{"formula": "beryllium telluride", "sg": "F-43m, cubic", "case": "on the r2SCAN structure", "xc": "CAM-B3LYP", "theoretical minimum direct energy gap [eV]": 7.26, "lab value": "smallest direct gap = 4.1 eV (zinc blende, 300 K, optical reflection)"}
{"formula": "AuTeI", "sg": "P2_1/c, monoclinic", "case": "on the r2SCAN+rVV10 structure", "xc": "CAM-B3LYP", "theoretical minimum direct energy gap [eV]": 3.66, "lab value": "optical gap = 0.9 eV (approximate value, spectral reflectance)"}
{"formula": "Rb4Ge(P2Se6)2", "sg": "Pca2_1, orthorhombic", "case": "on the r2SCAN+rVV10 structure", "xc": "G0W0 from r2SCAN, plus r2SCAN's shift by spin-orbit coupling", "theoretical minimum direct energy gap [eV]": 2.75}
{"formula": "K2CuNbS4", "sg": "Fddd, orthorhombic", "case": "on the r2SCAN+rVV10 structure", "xc": "HSE06", "theoretical minimum direct energy gap [eV]": 3.20}
{"formula": "scheelite-type calcium wolframate", "xc": "r2SCANh", "theoretical minimum direct energy gap [eV]": 5.53}
{"formula": "zincochromite (zinc chromite)", "case": "on the r2SCAN+U structure", "xc": "LC-ωPBE", "theoretical minimum direct energy gap [eV]": 10.23}
{"formula": "olivine-type Cd2GeO4", "sg": "Pnma", "case": "on the r2SCAN structure", "xc": "B3LYP", "theoretical minimum direct energy gap [eV]": 3.11}
{"formula": "chromic fluoride", "sg": "R-3c, rhombohedral", "xc": "r²SCAN", "theoretical minimum direct energy gap [eV]": 3.02}